C40 CrSi2 (-0.5% uniaxial strain along [0001]) was studied in PBEsol, where its wavenumber of the lowest-lying optical phonon at the Brillouin zone centre (negative if imaginary) equals 205.4 1/cm.
tetragonal yttrium manganese platinum arsenide Y2MnPt4As3 (P-4m2) was studied in r2SCAN (remark: doubtful: it includes the strain energy of another functional's geometry), where its E_form equals -0.9 eV atom⁻¹.
hexagonal cobalt titanium silicide Co6TiSi4 (P-6m2) was studied in PBEsol, where its E_form equals -0.6 eV atom⁻¹.
HgI (Pm-3m) (at 0.5 GPa) was studied in mTASK, where its DOS within ~0.2 eV of E_F equals 0.299 states/eV per atom and its mean Fermi velocity ⟨v_F⟩ equals 9.252 10⁵ m/s.